Calculated properties

1. LaPtSn2 (P21/m), K substituting for La (15-fold site), 1 in 8: DFT (r2SCAN) (remark: doubtful) substitutional energy 2.2 eV